Simulation summary

[rev-vdW-DF2] Ru(acac)2(CO)2 adsorbed on Ru(0001) precovered with 12.6 Si per nm², 1.59 nm² cell, acac: acetylacetonate (remark: this method missed its lab check on clean surfaces; the surface itself rearranges; an adsorbed state may be short-lived; the layer has a lower arrangement that the search missed; the search may have missed a lower arrangement of the layer): adsorption energy (negative values indicate binding) = -1.12 eV, E_ads − E_ads(clean surface), positive if weaker = 1.77 eV